Calculated properties

r2SCAN+rVV10//rev-vdW-DF2 gives SiHCl2 adsorbed on Si-terminated PtSi(011) (axes b < a < c) precovered with 4.4 PF3 per nm² (A = 1.58 nm²) (remark: the same calculation in rev-vdW-DF2 missed its lab check on clean surfaces; the surface itself rearranges; the layer rearranges into a higher form than its reference, and a lower one may exist; an adsorbed state may be short-lived; the layer has a lower arrangement that the search missed; the search may have missed a lower arrangement of the layer) a formation energy (against HCl(g), SiH4(g) and H2(g)) of -2.31 eV and a change in adsorption energy from the clean surface (positive if weaker) of 0.54 eV.

DFT-r2SCAN gives interstitial hydrogen near the interface between Si₄O₅N₂ and Si(001) (1.3 Å into the Si from interface 1, bonded to 1 N at charge +1, bonded to 1 Si at charge -1, Fermi level at the VBM of Si, against H2 molecules) (remark: one site in one model; its depth differs with its charge; not checked against measurements) a formation energy (charge +1) of 0.06 eV.

DFT-HSE06 gives an O vacancy in the interfacial region between Al₂O₃ and the In-terminated InP(001) substrate (1.1 Å into the amorphous Al2O3 from interface 1, the upper cation-terminated (001) face of InP against Al2O3, at a site bonded to 2 Al + 1 In, Fermi level at the VBM of InP, against O2 molecules) (remark: one site in one model; not checked against measurements) a formation energy (charge +1) of 3.21 eV and a formation energy (charge 0) of 4.37 eV.

rev-vdW-DF2 predicts that adsorbed SiH₂Cl on tetragonal MoSi₂(112) (Si termination, 16.9 F/nm² preadsorbed) (A = 1.24 nm²) (remark: this method missed its lab check on clean surfaces; the surface itself rearranges; the layer rearranges into a higher form than its reference, and a lower one may exist; the layer has a lower arrangement that the search missed; may include a further rebuilding of the surface) has a formation energy (against SiH4(g), HCl(g) and H2(g)) of -0.02 eV.

optB88-vdW//rev-vdW-DF2 predicts that SiCH₃/RhSi(011) (MnP-type, b < a < c setting, Si-terminated) with 13.9 F/nm² preadsorbed (A = 1.58 nm²) (remark: the same calculation in rev-vdW-DF2 missed its lab check on clean surfaces; the surface itself rearranges; the layer rearranges into a lower form than its reference; an adsorbed state may be short-lived; the search may have missed a lower arrangement of the layer; may include a further rebuilding of the surface; the layer is metastable) has a formation energy (against CH4(g), SiH4(g) and H2(g)) of 0.09 eV and a change in adsorption energy from the clean surface (positive if weaker) of 0.52 eV.

optB88-vdW//rev-vdW-DF2 predicts that W(CO)₃ on W(110) (remark: the same calculation in rev-vdW-DF2 missed its lab check) has a formation energy (against W(s), CH4(g), H2O(g) and H2(g)) of 2.49 eV.

DFT-HSE06 predicts that P on Si's site near the interface of SiO2 on Si0.75Ge0.25(001) strained to Si (1.1 Å into the amorphous SiO2 from interface 1, at a site bonded to 4 O, Fermi level at the VBM of Si0.75Ge0.25, against black P and Si) (remark: one site in one model; not checked against measurements) has a formation energy (charge +1) of 2.94 eV, a formation energy (charge 0) of 4.68 eV and a formation energy (charge -1) of 4.78 eV.

r2SCAN+rVV10//rev-vdW-DF2 gives Rh(C2H4) adsorbed on Al/Rh-terminated RhAl(110) precovered with 11.9 Al per nm² (1.01 nm² cell) (remark: the same calculation in rev-vdW-DF2 missed its lab check on clean surfaces) a formation energy (against Rh(s), CH4(g) and H2(g)) of -0.06 eV and a change in adsorption energy from the clean surface (positive if weaker) of -2.17 eV.

RPBE//rev-vdW-DF2 gives Ni(CH3NC(CH3)NCH2)(Me-amd) adsorbed on Al-terminated NiAl(100) (Me-amd: N,N'-dimethylacetamidinate) (remark: the same calculation in rev-vdW-DF2 missed its lab check; some starts fell apart, so it may be short-lived) a formation energy (against Ni(s), CH4(g), NH3(g) and H2(g)) of 8.20 eV.

DFT-HSE06 gives near-interfacial O_i defect in an a-HfO₂/a-Al₂O₃ stack (a-HfO₂, 4.4 Å from interface 2, neighbours 1 Hf + 2 O at q = +2, 3 Hf at q = -2, EF = VBM of a-HfO₂, μ from the O₂ molecule) (remark: one site in one model; not converged with the cell's size; not checked against measurements) a formation energy (charge -1) of 2.80 eV and a formation energy (charge -2) of 3.44 eV.

optB88-vdW//rev-vdW-DF2 predicts that the RhO(acac) adsorbate on Rh(100) (acac: acetylacetonate) (remark: the same calculation in rev-vdW-DF2 missed its lab check) has a formation energy (against Rh(s), CH4(g), H2O(g) and H2(g)) of 4.35 eV.

DFT-r2SCAN predicts that an Al vacancy in the interfacial region of pseudomorphic Al₀.₂₅Ga₀.₇₅N on GaN(0001) (1.6 Å into the Al0.25Ga0.75N from interface 1, the Ga face, (0001), of GaN against Al0.25Ga0.75N, at a site bonded to 4 N, Fermi level at the VBM of GaN, against fcc Al) (remark: one site in one model; the defect moves or rebonds away from this site; not checked against measurements) has a formation energy (charge +4) of 9.22 eV, a formation energy (charge +3) of 8.92 eV and a formation energy (charge +2) of 9.31 eV.

optB88-vdW//rev-vdW-DF2 predicts that AlH2Cp adsorbed on Al-terminated D023-ZrAl3(110) (remark: the same calculation in rev-vdW-DF2 missed its lab check) has a formation energy (against AlH2Cp(g)) of -2.41 eV and a formation energy (against Al(s), CH4(g) and H2(g)) of 4.00 eV.

optB88-vdW//rev-vdW-DF2 gives atomic H adsorbed on Ni/Si-terminated NiSi(111) precovered with 5.2 CH3 per nm² (1.16 nm² cell) (remark: the same calculation in rev-vdW-DF2 missed its lab check on clean surfaces) a formation energy (against H2(g)) of 0.08 eV and a change in adsorption energy from the clean surface (positive if weaker) of 0.69 eV.

RPBE//rev-vdW-DF2 predicts that ring fragment cyclo[CH(SiCl₂)CHCHCHCH] adsorbed on the Si-terminated Mo₅Si₃(110) facet (remark: the same calculation in rev-vdW-DF2 missed its lab check) has a formation energy (against HCl(g), SiH4(g), CH4(g) and H2(g)) of 4.62 eV.

RPBE//rev-vdW-DF2 gives CHCC adsorbed on (110)-oriented, Al/Ir-terminated IrAl after predeposition of 15.6 Al atoms per nm² (A = 1.02 nm²) (remark: the same calculation in rev-vdW-DF2 missed its lab check on clean surfaces; the surface itself rearranges) a formation energy (against CH4(g) and H2(g)) of 5.66 eV and a change in adsorption energy from the clean surface (positive if weaker) of -0.51 eV.

DFT-r2SCAN predicts that Si_Hf near the a-HfO₂/a-SiO₂ interface (0.3 Å into the amorphous HfO2 from interface 2, at a site bonded to 7 O, Fermi level at the VBM of amorphous HfO2, against Si and hcp Hf) (remark: one site in one model; not checked against measurements) has a formation energy (charge -2) of 11.45 eV.

optB88-vdW//rev-vdW-DF2 gives Hf(CH2) adsorbed on Si-terminated HfSi(210) (axes b < c < a) (remark: the same calculation in rev-vdW-DF2 missed its lab check) a formation energy (against Hf(s), CH4(g) and H2(g)) of 1.64 eV.

optB88-vdW//rev-vdW-DF2 predicts that HCO adsorbed on the (110) face of molybdenum with an existing adlayer of 2.3 EtCp/nm² (A = 1.75 nm²) (remark: the same calculation in rev-vdW-DF2 missed its lab check on clean surfaces) has a formation energy (against CH4(g), H2O(g) and H2(g)) of 0.28 eV.

HISS predicts that interstitial H near the interfaces of the HfO₂/SiO₂/Si(110) structure (1.8 Å into the amorphous SiO2 from interface 1, the upper (110) face of Si against SiO2, bonded to 1 O at charge +1, bonded to 1 Hf + 1 Si at charge -1, Fermi level at the VBM of Si, against H2 molecules) (remark: one site in one model; the H stays a proton, with its electrons on the stack's own atoms; not checked against measurements) has a formation energy (charge 0) of 1.54 eV.

DFT-r2SCAN gives interstitial O near the interface of orthorhombic Hf0.5Zr0.5O2(100) on amorphous Al2O3 (4.4 Å into the amorphous Al2O3 from interface 1, bonded to 3 Al at charge 0, bonded to 3 Al at charge -2, Fermi level at the VBM of orthorhombic Hf0.5Zr0.5O2, against O2 molecules) (remark: one site in one model; the defect moves or rebonds away from this site; not checked against measurements) a formation energy (charge 0) of 0.60 eV.

DD-PBE0 predicts that an interstitial O₂ molecule in a-GaZnO with Ga:Zn = 1:2 (located by a void, where at net charge 0 it sits as triplet molecular O₂, one O free of metal bonds and the other forming a 2.49 Å Zn–O bond, electron chemical potential at the CBM, gaseous O₂ as reference state) (remark: a learned potential made the glass; not checked against measurements, and a related check on crystals missed; without dispersion; one site in one model) has a formation energy (charge 0) of 0.47 eV, a formation energy (charge -1) of -0.73 eV and a formation energy (charge -2) of -1.82 eV.

DFT-r2SCAN predicts that an O vacancy near the interface of amorphous Al2O3 on ZnO(11-20) (3.5 Å into the amorphous Al2O3 from interface 2, at a site bonded to 3 Al, Fermi level at the VBM of ZnO, against O2 molecules) (remark: one site in one model; not converged with the cell's size; not checked against measurements) has a formation energy (charge +1) of 4.52 eV.

DFT-r2SCAN predicts that interstitial oxygen near the interface between Si₂N₂O and Si(001) (0.3 Å deep on the Si side of interface 2, 2 Si bonds for q = 0, 2 Si bonds for q = -2, EF = E_VBM(Si), μ from O₂ molecules) (remark: one site in one model; the defect moves or rebonds away from this site; not checked against measurements) has a formation energy (charge -2) of -1.17 eV.

RPBE//rev-vdW-DF2 gives CH2CC adsorbed on Ir(100) (remark: the same calculation in rev-vdW-DF2 missed its lab check) a formation energy (against CH4(g) and H2(g)) of 3.55 eV.

rev-vdW-DF2 gives SiH3 adsorbed on Co/Si-terminated CoSi(100) precovered with 6.8 CH3 per nm² (1.17 nm² cell) (remark: this method missed its lab check on clean surfaces) a formation energy (against SiH4(g) and H2(g)) of -0.63 eV and a change in adsorption energy from the clean surface (positive if weaker) of 0.58 eV.